compound, space group, case, functional, remark, electron affinity [eV]
C6H6CuN8O4, #14, "(10-2) surface, terminated by half a layer of H over half a layer of H and CH, from the bulk band edges", r²SCAN+rVV10, -, 3.96
beryllium arsenide (BeAs2), #15, "(11-1) surface, terminated by Be3As3 over 4 As, from the bulk band edges", HSE06, -, 4.05
Ge4TeSe3, #160, "(11-20) surface, terminated by half a layer of Ge2Se2 over Ge2TeSe, from the bulk band edges", r²SCAN+rVV10, -, 4.26
strontium platinum oxide (Sr3Pt2O6), #15, "(001) surface, terminated by O over SrPt, from the bulk band edges", r²SCAN, -, 1.79
ZnGaAlO4, Imma, "(001) surface, ending in half a plane of Zn over 2 O, from the bulk band edges", HSE06, -, 2.22
Fe2(OH)3Cl, C2/m, "(11-1) surface, ending in Cl over OH, from the bulk band edges", r²SCAN+U, -, 2.46
titanium vanadium oxide (TiV2O7), #205, "(100) surface, terminated by O over V, from the bulk band edges", HSE06, -, 6.37
barium magnesium carbonate (BaMg(CO3)2), #166, "(10-14) surface, terminated by O over 2 O, from the bulk band edges", HSE06, -, 1.02
Li2KBO3, #62, "(100) surface, terminated by K over O, from the bulk band edges", HSE06, -, -0.38
strontium silver gold oxide (Sr2AgAuO4), #12, "(110) surface, terminated by half a layer of SrAg over O, from the bulk band edges", r²SCAN, -, 0.95
Tutton salt Rb2Ni(SeO4)2·6H2O, -, "(100) surface, terminated by O over O and RbH3, from the bulk band edges", r²SCAN+U, -, 2.54
copper manganese oxide (Cu2Mn3O8), #12, "(100) surface, terminated by Cu over 2 O, from the bulk band edges", r²SCAN+U, -, 5.57
dibarium silicide (Ba2Si), #62, "(100) surface, terminated by Ba over Ba and 2 Si, from the bulk band edges", r²SCAN, "The ionisation energy lies outside the usual range, so it may be wrong", 1.60
zinc manganese sulfide (ZnMnS2), #156, "(11-20) surface, terminated by ZnMnS2 over ZnMnS2, from the bulk band edges", HSE06, -, 3.36
calcium arsenate fluoride (Ca5(AsO4)3F), #2, "(101) surface, terminated by half a layer of O over Ca, half a layer of O and O, from the bulk band edges", r²SCAN, -, 1.72
AlCuTeS, #9, "(010) surface, terminated by Al over TeS, from the bulk band edges", r²SCAN, -, 3.31
cobalt hydroxychloride (Co2(OH)3Cl), #12, "(100) surface, terminated by O2H2 over 2 Co, from the bulk band edges", r²SCAN+U, -, 2.58
calcium titanium oxide (Ca2Ti7O16), #148, "(2-1-13) surface, terminated by 5 O over 3 O, from the bulk band edges", r²SCAN, -, 4.13
double perovskite CaSr2TeO6, -, "(010) surface, terminated by O over O and SrO, from the bulk band edges", HSE06, -, 2.15
barium nitride hydride (Ba2NH), #166, "(10-14) surface, terminated by Ba over NH, from the bulk band edges", r²SCAN, -, 0.99
Li3GaB2O6, #2, "(100) surface, terminated by O over Li2B, O and O, from the bulk band edges", r²SCAN, -, 1.42
sodium barium palladium hydride (NaBaPdH3), #194, "(10-10) surface, terminated by BaPdH over 2 H, from the bulk band edges", HSE06, -, 1.18
Ag2TeS3, #36, "(110) surface, terminated by 2 S over Ag, from the bulk band edges", HSE06, -, 3.64
bismuth ruthenium oxide (BiRuO5), #1, "(001) surface, terminated by O over 2 O, from the bulk band edges", HSE06, -, 6.79
Rb3H6TeO6Cl3, R-3c, "(11-20) surface, ending in Cl over 2 Rb, from the bulk band edges", r²SCAN, -, 2.11
uranyl iodate (UO2(IO3)2), #14, "(001) surface, terminated by O over I, half a layer of O and O, from the bulk band edges", HSE06, -, 3.57
kutnahorite (CaMnC2O6), -, "(01-12) surface, terminated by half a layer of O over half a layer of C2O2, half a layer of O and CaMn, from the bulk band edges", r²SCAN+U, -, 2.16
strontium manganese oxide (Sr4Mn3O10), #64, "(100) surface, terminated by half a layer of O over 2 O and Sr4Mn3O4, from the bulk band edges", r²SCAN+U, -, 3.75
BaSi2O4(OH)2·2H2O, #14, "(100) surface, terminated by H (out of OH) over half a layer of O2H2, H, O (out of OH) and O, from the bulk band edges", HSE06, -, 0.18
GeV4S8, F-43m, "(110) surface, ending in S over half a plane of S and V, from the bulk band edges", r²SCAN, -, 5.23
Au2Se3O10, #36, "(010) surface, terminated by Au2Se2O4 over Se, from the bulk band edges", HSE06, -, 5.86
bismuth copper oxide (BiCuO3), #62, "(001) surface, terminated by Bi (out of Bi2Cu2) over 2 O, O, BiCu2 (out of Bi2Cu2) and O, from the bulk band edges", HSE06, -, 2.61